crystal; space group; theory; ω_log (r2SCAN) [meV]; r2SCAN London penetration depth λ_L in the clean limit [nm]; intrinsic coherence length ξ_0 from r²SCAN [nm]; spread of SC gap Δ(k) over the FS, r2SCAN [%]; r2SCAN product λ⟨ω²⟩ of EPC constant and mean square phonon frequency [meV²]
Cr₅B₃; I4/mcm, #140; r²SCAN; 33.9; 54; 67; 23; 824